reaction NiCp(NO)(g) + 5 H2O2(g) → Ni(s) + 5 CO2(g) + 15/2 H2(g) + NO(g) / CCSD(T) with measured sublimation enthalpies / reaction enthalpy at 298 K: -13.79 eV
formation of solid TiSi2 from TiI4(g) and 6 SiH3Cl(g) with release of SiI4(g), 3 SiH2Cl2(g) and 6 H2(g) / ωB97M-V with measured sublimation enthalpies and rev-vdW-DF2's formation energy of the solid (remark: this method missed its lab check) / reaction enthalpy at 298 K: -1.66 eV
the reaction W(CO)6(g) + 6 H2O(g) → W(s) + 6 CO2(g) + 6 H2(g) / CCSD(T) with measured sublimation enthalpies / reaction enthalpy at 298 K: 0.57 eV